Calculated properties

- SnInS₂ (space group P4/mmm, tetragonal), (001) face: r²SCAN+rVV10 WF 4.17 eV
- Hg₅Pd₃Na (space group P4/nmm, tetragonal), (001) face: r2SCAN meta-GGA WF 3.05 eV